We ran LAK on r²SCAN geometries on an O atom (bonded to 1 Ga and 2 Zn; to 1 Ga and 3 Zn without the defect; 2.48 Å from the defect) at an O vacancy (charge +2; the missing O was bonded to 1 In, 2 Ga and 1 Zn; nearest metals In at 2.3 Å, Zn at 2.3 Å, Ga at 2.4 Å, Ga at 2.7 Å and Ga at 2.9 Å) in amorphous InGaZnO4 (remark: such values missed their lab check; a learned potential made the glass; includes a lasting rearrangement of the glass; the sign means little, as η is near 1) and found that its quadrupole coupling C_Q of ¹⁷O is -3.07 MHz.